Calculated properties

Formula  Case  Functional  Remark  Relative energy with respect to the polar structure [meV per 10-atom cell]
one-layer AgBiP2Se6 sheet adopting the CuInP2S6 structure  PE phase, fixed FE cell  PBEsol  not checked against measurements  42.31
a CuInP2S6-type monolayer of CuSbP2Se6  in a form that is antipolar, with alternate rows of cells reversed, on the polar form's lattice  r²SCAN  not checked against measurements  0.4
a CuInP2S6-type monolayer of CuInP2Se6  at +1% biaxial strain, in a form with the mobile ion in the middle plane, moved towards the other metal, on the polar form's lattice  PBEsol  not checked against measurements  60.36
one-layer CuSbP2S6 sheet adopting the CuInP2S6 structure  paraelectric phase, fully relaxed  r²SCAN  not checked against measurements  298.11
one-layer AgBiP2S6 sheet adopting the CuInP2S6 structure  antipolar, every other row of unit cells flipped, at the polar lattice constant  LDA  not checked against measurements  12.6